First-principles data

gaseous SbOF3, name: trifluorooxoantimony by binary-encounter-Bethe (BEB) theory on Hartree-Fock orbitals with an ωB97M-V threshold (remark: not checked against measurements) -> σ_max (total electron-impact ionization) 7.18 Å², peak position of the electron-impact ionization cross section 108 eV
wurtzite-structure AlN containing 8.33 at.% calcium and 8.33 at.% hafnium relative to total cations, stress-free, Al40Ca4Hf4N48 SQS supercell, one configuration by DFT-PBEsol -> basal-plane static dielectric constant at fixed strain 9.27, static dielectric constant along c at fixed strain 11.74